Simulation summary

Calculations on an O atom (bonded to 2 In and 1 Ga; 3.77 Å from the defect) at an O vacancy (charge +2; the missing O was bonded to 2 Ga; nearest metals Ga at 2.2 Å, Ga at 2.7 Å, Ga at 2.9 Å, In at 3.4 Å and In at 3.5 Å) in non-crystalline In-Ga oxide of metal composition In:Ga = 1:2 with HSE06 on r²SCAN geometries (remark: such values missed their lab check; a learned potential made the glass) yield a quadrupole coupling C_Q of ¹⁷O of 5.50 MHz. Calculations on an O atom (bonded to 4 In at 2.07 to 2.34 Å) in non-crystalline In-Zn oxide of metal composition In:Zn = 2:1 (pristine structure from quench run 8) with DFT-r2SCAN (remark: such values missed their lab check; a learned potential made the glass) yield a quadrupole coupling C_Q of ¹⁷O of 2.93 MHz and a field-gradient asymmetry η of 0.52. Calculations on an O atom (bonded to 3 Ga; 3.66 Å from the defect) at interstitial H (charge -1; as H on metal; nearest metals Ga at 1.5 Å, Ga at 2.2 Å, Ga at 2.7 Å, Ga at 2.8 Å and Ga at 2.9 Å) in Ga₂O₃ in the amorphous phase with LAK on r²SCAN geometries (remark: such values missed their lab check; a learned potential made the glass; usually not the lowest form at this charge) yield a quadrupole coupling C_Q of ¹⁷O of 5.64 MHz. Calculations on an O atom (bonded to 3 In; 3.09 Å from the defect) at interstitial H (charge +1; as a hydroxyl; nearest metals Ga at 2.4 Å, In at 2.6 Å, Ga at 2.7 Å, Ga at 2.7 Å and In at 3.2 Å) in amorphous In-Ga-Zn oxide (In:Ga:Zn = 3:2:1) with HSE06 on r²SCAN geometries (remark: such values missed their lab check; a learned potential made the glass) yield a quadrupole coupling C_Q of ¹⁷O of 5.90 MHz. With DFT-r2SCAN, we obtain for an O atom (bonded to 2 In and 2 Zn; to 4 Zn without the defect; 1.55 Å from the defect) at an O vacancy with one H 4.2 Å away (charge +1; as H on metal; the missing O was bonded to 3 In and 1 Zn; the metals nearest to the vacant site are In at 2.0 Å, In at 2.3 Å, In at 2.5 Å, Zn at 2.6 Å and Zn at 2.6 Å) in non-crystalline In-Zn oxide of metal composition In:Zn = 1:1 (remark: such values missed their lab check; a learned potential made the glass) a quadrupole coupling C_Q of ¹⁷O of -1.91 MHz and a field-gradient asymmetry η of 0.34. Calculations on an O atom (bonded to 1 In and 2 Ga; 3.67 Å from the defect) at an O vacancy (charge +2; the missing O was bonded to 1 In and 2 Ga; nearest metals Ga at 2.2 Å, In at 2.2 Å, Ga at 2.8 Å, Zn at 3.0 Å and In at 3.1 Å) in amorphous In-Ga-Zn oxide (In:Ga:Zn = 2:3:1) with HSE06 on r²SCAN geometries (remark: such values missed their lab check; a learned potential made the glass) yield a quadrupole coupling C_Q of ¹⁷O of 5.63 MHz. Calculations on an O atom (bonded to 1 In and 3 Zn at 1.93 to 2.21 Å) in amorphous In-Ga-Zn oxide (In:Ga:Zn = 2:1:3) (defect-free, quenched sample 6) with HSE06 on r²SCAN geometries (remark: such values missed their lab check; a learned potential made the glass) yield a quadrupole coupling C_Q of ¹⁷O of 4.04 MHz. With HSE06 on r²SCAN geometries, we obtain for an O atom (bonded to 1 In and 3 Zn; 2.94 Å from the defect) at an O vacancy with one H 4.2 Å away (charge -1; as H on metal; the missing O was bonded to 1 Ga and 3 Zn; the metals nearest to the vacant site are Zn at 1.4 Å, Zn at 1.4 Å, Zn at 1.6 Å, Zn at 3.4 Å and Zn at 3.4 Å) in a-InGaZnO (In:Ga:Zn = 1:3:6) (remark: such values missed their lab check; a learned potential made the glass; metals trap two of the electrons, and in HSE06 such forms are almost never as stable as charge +1) a quadrupole coupling C_Q of ¹⁷O of -1.82 MHz. Calculations on an O atom (bonded to 3 In and 1 Ga; 3.53 Å from the defect) at interstitial H (charge -1; as H on metal; nearest metals In at 1.8 Å, Ga at 2.3 Å, In at 2.9 Å, In at 2.9 Å and In at 3.7 Å) in a-InGaZnO (In:Ga:Zn = 10:1:1) with HSE06 on r²SCAN geometries (remark: such values missed their lab check; a learned potential made the glass; usually not the lowest form at this charge) yield a quadrupole coupling C_Q of ¹⁷O of -1.78 MHz. Calculations on an O atom (bonded to 2 In and 2 Zn at 1.98 to 2.20 Å) in non-crystalline In-Zn oxide of metal composition In:Zn = 1:5 (pristine structure from quench run 3) with HSE06 on r²SCAN geometries (remark: such values missed their lab check; a learned potential made the glass; the sign means little, as η is near 1) yield a quadrupole coupling C_Q of ¹⁷O of -2.98 MHz. With LAK on r²SCAN geometries, we obtain for an O atom (bonded to 3 In and 1 Zn; 2.85 Å from the defect) at an O vacancy with one H 2.4 Å away (charge -1; as H on metal; the missing O was bonded to 3 In and 1 Ga; the metals nearest to the vacant site are Ga at 1.4 Å, In at 1.9 Å, In at 2.1 Å, In at 2.5 Å and Ga at 3.4 Å) in InGaZnO₄ in the amorphous phase (remark: such values missed their lab check; a learned potential made the glass; it may ionize in a larger cell; metals trap two of the electrons, and in HSE06 such forms are almost never as stable as charge +1) a quadrupole coupling C_Q of ¹⁷O of 3.31 MHz. With HSE06 on r²SCAN geometries, we obtain for an O atom (bonded to 3 Ga; 2.70 Å from the defect) at an O vacancy holding two H (charge +2; as one H on metal and a hydroxyl; the missing O was bonded to 2 Ga and 1 Zn; nearest metals Zn at 1.7 Å, Ga at 1.8 Å, Ga at 3.1 Å, Ga at 3.3 Å and Ga at 3.3 Å) in amorphous Ga-Zn oxide (Ga:Zn = 2:1) (remark: such values missed their lab check; a learned potential made the glass; includes a lasting rearrangement of the glass) a quadrupole coupling C_Q of ¹⁷O of 6.54 MHz. With DFT-r2SCAN, we obtain for an O atom (bonded to 3 In and 1 Ga; 2.49 Å from the defect) at an O vacancy (charge 0; the missing O was bonded to 2 In and 1 Ga; nearest metals In at 1.5 Å, In at 2.0 Å, Ga at 2.1 Å, Ga at 3.2 Å and Zn at 3.4 Å) in amorphous In-Ga-Zn oxide (In:Ga:Zn = 2:1:2) (remark: such values missed their lab check; a learned potential made the glass) a quadrupole coupling C_Q of ¹⁷O of -2.61 MHz and a field-gradient asymmetry η of 0.49. With LAK on r²SCAN geometries, we obtain for an O atom (bonded to 3 In and 1 Zn; 2.66 Å from the defect) at interstitial H (charge +1; as a hydroxyl; nearest metals Zn at 2.4 Å, In at 2.6 Å, In at 2.7 Å, Zn at 2.9 Å and Zn at 3.0 Å) in amorphous In-Ga-Zn oxide (In:Ga:Zn = 1:1:2) (remark: such values missed their lab check; a learned potential made the glass) a quadrupole coupling C_Q of ¹⁷O of 2.41 MHz. With DFT-r2SCAN, we obtain for an O atom (bonded to 1 In, 2 Ga and 1 Zn; 2.62 Å from the defect) at interstitial H (charge -1; as H on metal; nearest metals Ga at 1.6 Å, In at 2.6 Å, Ga at 2.7 Å, Zn at 2.7 Å and Ga at 2.8 Å) in amorphous In-Ga-Zn oxide (In:Ga:Zn = 2:1:1) (remark: such values missed their lab check; a learned potential made the glass; usually not the lowest form at this charge) a quadrupole coupling C_Q of ¹⁷O of 2.05 MHz and a field-gradient asymmetry η of 0.65. With HSE06 on r²SCAN geometries, we obtain for an O atom (neighbours Zn at 1.92 Å (which has 4 O), Zn at 1.95 Å (3 O), Zn at 1.98 Å (4 O), Zn at 2.05 Å (4 O); 2.71 Å from the defect) at an O vacancy (charge 0; the missing O was bonded to 1 In and 3 Zn; nearest metals Zn at 1.5 Å, Zn at 1.5 Å, In at 2.1 Å, Zn at 2.5 Å and Zn at 3.0 Å) in amorphous In-Zn oxide (In:Zn = 1:3) (remark: such values missed their lab check; a learned potential made the glass; it may ionize in a larger cell) a quadrupole coupling C_Q of ¹⁷O of 3.19 MHz and a field-gradient asymmetry η of 0.16.